crystal	space group	method	computed band gap [eV]
Li3Al	Fm-3m	r²SCAN	0.00
BeGa2O4	I-42d, No. 122	HSE	4.76
Mg7H12F2	Cm, No. 8	HSE	5.77
POBr9	P-1, No. 2	r2SCAN+D4	1.75